DFT results

## InGa4PAs4 (space group R3m), at 2 GPa
DD-r2SCANH results
computed Eg: 1.11 eV

## Lu2GeMoO8 (space group I-4, no. 82)
PBEsol results
ΔEf: -2.70 eV atom⁻¹

## Mg4SeTe3 (space group P-4m2, no. 115)
HISS results
computed lowest direct bandgap: 3.386 eV

## Lu2Sc4TaO12 (space group P1, no. 1)
PBEsol results
bulk modulus B: 170 GPa

## Mo3PtS7Te (space group P3m1, no. 156)
rVV10 results
V/N: 19.8 A^3/atom

## MgHg4STe4 (space group Imm2, no. 44)
SOGGA11 results
V/N: 35.8 A^3/atom

## Zn2SiO4 (space group I-42m, no. 121), +1% uniaxial strain along [001], other dimensions held
mBEEF results
computed Eg: 3.41 eV
observed: unstrained Zn2SiO4 (willemite, R-3): band gap = 5.4 eV

## MgGeAs2 (space group I-42d, no. 122), at 4.5 GPa
HSE06 results
lowest Γ-point phonon frequency excluding acoustic modes (imaginary reported as negative): 64.63 cm^-1